Simulation summary

Compound, Symmetry, Case, Method, Remark, Result
VSe2, P-3m1, -, DFT (LDA), not the ground state, DOS near EF (about ±0.4 eV) 0.677 states/eV per atom; largest local spin magnetic moment μ_spin 0.000 μB; electron spin polarization in an energy window around EF 0.61 %
Ir4ZrCa, Pmma, 2 + 2 superlattice, DFT-PBE, -, DOS near EF (about ±0.4 eV) 0.725 states/eV per atom